[DFT-PBEsol] rutile SnO2 (P42/mnm), interstitial Ni, charge +2, 2 unpaired electrons: distance from Ni to O (the 2 nearest O) = 1.91 Å, stretching force constant between Ni and O (the 2 nearest O) = 10.5 eV/Å², distance from Ni to O (the 3rd to 6th nearest O) = 2.14 Å, stretching force constant between Ni and O (the 3rd to 6th nearest O) = 1.7 eV/Å², distance from Ni to Sn (the 2 nearest Sn) = 2.63 Å, stretching force constant between Ni and Sn (the 2 nearest Sn) = 5.4 eV/Å²